Computed values

GaAlPtNiZr₈ (P422), (1,1) superlattice; HSE06; volume 20.0 Å³ per atom
ordered InSe₀.₅S₀.₅ (P4/mmm), (3,3) superlattice; MACE-MPA-0 (machine-learned potential); volume 24.6 Å³ per atom